Computed values

Compound & System & Method & Remark & Result \\
\hline
non-crystalline SiO$_2$ with 1 mol of OH per 6 mol of Si (simulation cell Si$_{36}$O$_{75}$H$_6$) & one NH3 molecule & PBE0-D3(BJ) on r²SCAN+rVV10 geometries & not checked against measurements; the glass is a bond-switching model; in some cells what the saddle joins is unconfirmed, or the barrier is only a lower bound for its path, or a lower path may be missing, or one of the path's saddles is unconfirmed, so the barrier may be too low & median permeation activation energy E$_P$ (5 cells, maximum along the most favorable pathway through the glass, measured from the free gas) 0.26 eV; energy barrier for diffusion along the easiest path through the glass (highest point minus lowest-energy site, median of 5 supercells) 0.99 eV \\
methyl-terminated OSG (SiCOH) with Me/Si ≈ 0.33 (Si$_{30}$C$_{10}$O$_{55}$H$_{30}$ cell) & one Ne atom, in one cell's bottleneck window, ringed by 11 silicon and 11 oxygen atoms, centered 1.74 Å from the nearest atom of the unperturbed matrix, closest approach 2.16 Å between neon and hydrogen & rev-vdW-DF2 on r²SCAN+rVV10 geometries & not checked against measurements; the glass is a bond-switching model & permeation activation energy E$_P$ (maximum along the most favorable pathway through the glass, measured from the free gas) 0.38 eV; diffusion barrier (highest point on the lowest-barrier path through the glass, relative to the lowest-energy site) 0.47 eV \\